First-principles data

When a silicon atom occupying a sulfur lattice site (Si_S) in PtS (P4_2/m) (6.25% Si doping) is calculated with HSE, the lattice constant a is 6.417 Å, the lattice constant c is 6.658 Å, the mean distance from the doped site to its 4 nearest neighbours is 2.367 Å and the change in volume per atom is 0.416 %.
When Si substituting for Ge (site 2 of 3) in ScGe2 (C2/c) (1 in 32) is calculated with DFT-LDA (remark: doubtful: it includes the strain energy of another functional's geometry), the substitution energy is 0.11 eV.
When Ti3Ni2 (P4/mmm) is calculated with GGA-PBEsol, the computed band gap is 0.00 eV.
We ran GGA-PBEsol on a neutral missing lead atom (V_Pb) (next to 5 Se and 1 Te) in Pb2Sn8Se5Te5 (P1) (40 atoms per supercell) and found that its computed gap between filled and empty levels is 0.000 eV.